First-principles data

formula  space group  system  theory  remark  result
monoclinic ZrO₂  P2₁/c  interstitial F atom neighboring Nb substituting for Zr, charge -1, spin 1/2, about C1 symmetry, nucleus: Zr with 7 O at 2.06 to 2.24 Å, 3.42 Å from the atom with the most spin  r2SCAN on HSE06 geometries  -  Voronoi atomic spin population ρ 0.009 electrons
HfZrO4  Pc  Co on Hf's site, polar orthorhombic phase, Hf and Zr in alternate (001) planes, charge -3, spin 1, about C1 symmetry, nucleus: Co with 3 O at 2.02 to 2.09 Å, part of the defect and with the most spin  HSE  -  Voronoi atomic spin population ρ 2.038 electrons; atomic s spin population ρs (PAW sphere) 0.001 electrons; p contribution to the site's PAW-sphere spin magnetisation 0.012 electrons; d-orbital spin population in the atom's PAW sphere 2.027 electrons
monoclinic HfO2  P21/c  W on Hf's site next to Y on Hf's site, charge -1, spin 1, about C1 symmetry, nucleus: Y with 7 O at 2.17 to 2.36 Å, part of the defect, 3.31 Å from the atom with the most spin  PBEsol on HSE06 geometries  -  Voronoi atomic spin population ρ 0.003 electrons
Si  -  interstitial Ni atom neighboring a substitutional Zn atom, charge 0, spin 1, about C3v symmetry, nucleus: Si with 4 Si at 2.36 to 2.37 Å, 2.97 Å from the atom with the most spin, mean of 3 alike  PBEsol on HSE06 geometries  the ground state is unsure  Voronoi atomic spin population ρ 0.012 electrons
sapphire (Al₂O₃)  -  Ni substituting for Al, charge 0, spin 1/2, about C1 symmetry, nucleus: O with 3 Al at 1.84 to 1.94 Å and 1 Ni at 1.94 Å, 1.94 Å from the atom with the most spin  r2SCAN on HSE06 geometries  -  Voronoi atomic spin population ρ 0.043 electrons
GaP  -  O substituting for P neighboring Cd substituting for Ga, charge -1, spin 1/2, about C3v symmetry, nucleus: Ga with 4 P at 2.36 to 2.37 Å, 7.9 Å from the atom with the most spin, mean of 6 alike  DD-PBE0 on HSE06 geometries  this charge is never the stable one; probably depends on the cell's size  Voronoi atomic spin population ρ 0.006 electrons
antiferrodistortive SrTiO₃  -  Pd substituting for Ti, charge -2, spin 1, about Ci symmetry, nucleus: Ti with 6 O at 1.80 to 2.02 Å, 3.9 Å from the atom with the most spin, mean of 4 alike  HSE  some of the distortion may be the host's own  Voronoi atomic spin population ρ 0.024 electrons; atomic s spin population ρs (PAW sphere) 0.002 electrons; p contribution to the site's PAW-sphere spin magnetisation 0.003 electrons; d-orbital spin population in the atom's PAW sphere 0.025 electrons
InP  -  Fe substituting for In, charge -1, spin 2, about D2d symmetry, nucleus: In with 4 P at 2.54 to 2.57 Å, 4.13 Å from the atom with the most spin, mean of 8 alike  HSE  -  Voronoi atomic spin population ρ 0.007 electrons; atomic s spin population ρs (PAW sphere) 0.002 electrons; p contribution to the site's PAW-sphere spin magnetisation 0.004 electrons; d-orbital spin population in the atom's PAW sphere 0.002 electrons
cubic Y2O3  Ia-3  F on O's site next to F on O's site, charge -1, spin 1/2, about C1 symmetry, nucleus: Y with 4 O at 2.19 to 2.34 Å and 1 F at 2.34 Å, with the most spin  r2SCAN on HSE06 geometries  -  Voronoi atomic spin population ρ 0.197 electrons
4H-SiC  P6₃mc  Mg substituting for Si neighboring B substituting for Si, 4H polytype, charge +1, spin 1, on the quasi-cubic site of Si and the quasi-cubic site of Si, about C1 symmetry, nucleus: C with 3 Si at 1.85 to 1.87 Å and 1 Mg at 2.21 Å, 3.36 Å from the atom with the most spin  r2SCAN on HSE06 geometries  -  Voronoi atomic spin population ρ 0.333 electrons
GaAs  -  S substituting for As neighboring a Ga antisite on the As site, charge +1, spin 1, about Cs symmetry, nucleus: Ga with 3 As at 2.43 to 2.47 Å and 1 Ga at 2.52 Å, 2.52 Å from the atom with the most spin, mean of 2 alike  DD-PBE0 on HSE06 geometries  the ground state is unsure  Voronoi atomic spin population ρ 0.168 electrons
zinc-blende SiGe  F4̄3m  interstitial H atom neighboring Sn substituting for Ge, an ordered alloy, charge 0, spin 1/2, about C3v symmetry, nucleus: Si with 3 Ge at 2.39 to 2.40 Å and 1 Sn at 2.55 Å, 2.55 Å from the atom with the most spin, mean of 3 alike  r2SCAN on HSE06 geometries  this charge is never the stable one; sensitive to the k-mesh  Voronoi atomic spin population ρ 0.027 electrons
hexagonal La2O3  P-3m1  Sr on La's site next to a vacancy of O, charge 0, spin 1/2, on the O site with 6 La at a mean 2.73 Å, about Cs symmetry, nucleus: La with 6 O at 2.30 to 2.72 Å, with the most spin  DD-PBE0 on HSE06 geometries  -  Voronoi atomic spin population ρ 0.131 electrons
anatase TiO2  I41/amd  Mn on Ti's site, charge -1, spin 2, about D2d symmetry, nucleus: Ti with 6 O at 1.92 to 2.02 Å, 3.02 Å from the atom with the most spin, mean of 4 alike  PBEsol on HSE06 geometries  -  Voronoi atomic spin population ρ 0.022 electrons
C  Fd-3m  Mg on C's site next to Si on C's site, charge +1, spin 1/2, about Cs symmetry, nucleus: C with 4 C at 1.48 to 1.57 Å, 1.48 Å from the atom with the most spin, mean of 2 alike  r2SCAN on HSE06 geometries  probably depends on the cell's size  Voronoi atomic spin population ρ 0.010 electrons
hexagonal BN  -  interstitial H atom neighboring a N antisite on the B site, at the measured lattice, charge -2, spin 1/2, about C1 symmetry, nucleus: N with 3 B at 1.43 to 1.47 Å, 3.06 Å from the atom with the most spin  r2SCAN on HSE06 geometries  -  Voronoi atomic spin population ρ 0.012 electrons
GaN  -  interstitial N neighboring Fe substituting for Ga, charge +1, spin 5/2, about C1 symmetry, nucleus: Fe with 5 N at 1.90 to 2.03 Å, part of the defect and with the most spin  HSE  a state with opposed spins is lower; not HSE06's ground state  Voronoi atomic spin population ρ 3.751 electrons; atomic s spin population ρs (PAW sphere) 0.020 electrons; p contribution to the site's PAW-sphere spin magnetisation 0.074 electrons; d-orbital spin population in the atom's PAW sphere 3.581 electrons
AlN  -  Hf substituting for Al neighboring B substituting for Al, charge 0, spin 1/2, about C1 symmetry, nucleus: Al with 4 N at 1.88 to 1.95 Å, 2.87 Å from the atom with the most spin  HSE  -  Voronoi atomic spin population ρ 0.096 electrons; atomic s spin population ρs (PAW sphere) 0.001 electrons; p contribution to the site's PAW-sphere spin magnetisation 0.010 electrons; d-orbital spin population in the atom's PAW sphere 0.010 electrons
ZnO  -  Re substituting for Zn, charge +2, spin 3/2, about Cs symmetry, nucleus: Re with 5 O at 1.92 to 2.09 Å, part of the defect and with the most spin  DD-PBE0 on HSE06 geometries  -  Voronoi atomic spin population ρ 2.232 electrons
α-quartz GeO₂  -  N substituting for O neighboring Hf substituting for Ge, charge +1, spin 1, about C1 symmetry, nucleus: Hf with 4 O at 1.90 to 2.27 Å and 1 N at 2.35 Å, part of the defect, 2.35 Å from the atom with the most spin  DD-PBE0 on HSE06 geometries  -  Voronoi atomic spin population ρ -0.017 electrons
zircon-type HfSiO₄  -  vacancy on the Hf sublattice neighboring P substituting for Si, charge 0, spin 1/2, about C1 symmetry, nucleus: Hf with 8 O at 1.97 to 2.36 Å, 2.36 Å from the atom with the most spin  HSE  this charge is never the stable one  Voronoi atomic spin population ρ -0.009 electrons; p contribution to the site's PAW-sphere spin magnetisation -0.001 electrons; d-orbital spin population in the atom's PAW sphere -0.008 electrons
Si₂N₂O  Cmc2₁  C substituting for N neighboring C substituting for N, charge 0, spin 1, about C1 symmetry, nucleus: Si with 1 O at 1.62 Å, 2 N at 1.72 to 1.73 Å and 1 C at 1.80 Å, 4.15 Å from the atom with the most spin  HSE  -  Voronoi atomic spin population ρ 0.015 electrons; atomic s spin population ρs (PAW sphere) -0.004 electrons; p contribution to the site's PAW-sphere spin magnetisation -0.005 electrons; d-orbital spin population in the atom's PAW sphere 0.008 electrons
low quartz (SiO₂)  -  interstitial Cu atom neighboring Ga substituting for Si, charge +1, spin 1/2, about C1 symmetry, nucleus: Si with 4 O at 1.59 to 1.64 Å, 2.82 Å from the atom with the most spin  r2SCAN on HSE06 geometries  -  Voronoi atomic spin population ρ 0.002 electrons